Computed values

| Compound | Symmetry | Functional | Density [g/cm³] | Energy above competing phases [meV/atom] | Cohesive energy [eV/atom] |
|---|---|---|---|---|---|
| KZnAs | P63/mmc | r²SCAN+rVV10 | 3.87 | -100 | 2.48 |